{"compound": "Fe-Pd-Ni compound Fe2Pd2Ni5", "space_group": "C2/m", "system": "ε_biax = +1.5% in the (010) plane", "method": "EAM (force field)", "atomic volume [Å3/atom]": 12.2}
{"compound": "Li-Ti-Ir-Sn compound LiTiIrSn", "space_group": "F-43m", "system": "constrained to the LiHfIrSn lattice", "method": "DFT-r2SCAN", "orientationally averaged effective hole mass (harmonic average) [m0]": 0.800, "G_VRH [GPa]": 57.35, "E_VRH [GPa]": 146.7, "C11 [GPa]": 162.6, "C12 [GPa]": 84.18}
{"compound": "C8H4N2Se2", "space_group": "P21/c", "method": "HSE06+D3", "theoretical density [g/cm³]": 2.303, "average nearest-neighbor distance ⟨dNN⟩ [Å]": 1.281, "lattice parameter a [Å]": 4.199, "cell length b [Å]": 15.82, "length of lattice vector c [Å]": 7.371, "conventional unit-cell parameter β [°]": 122.6}
{"compound": "Mo-Pt-Cu compound MoPt3Cu2", "space_group": "P4/mmm", "system": "ε_biax = +0.5% in the (001) plane", "method": "r2SCAN-L", "atomic volume [Å3/atom]": 14.4}